Computed values

Compound & Symmetry & Case & Theory & Result & expt. \\
\hline
orthorhombic LuFeAl₂ & Cmcm & element: Fe & r²SCAN, calibrated & ⁵⁷Fe isomer shift -0.03 mm/s & - \\
BiAlO3 & P212121 & - & DFT-r2SCAN & calculated density 6.39 g cm⁻³; energy above the convex hull of competing phases 53 meV per atom; cohesive energy per atom 5.13 eV atom⁻¹ & BiAlO3 (perovskite, R3c): density = 8.201 g/cm³ (from unit-cell volume) \\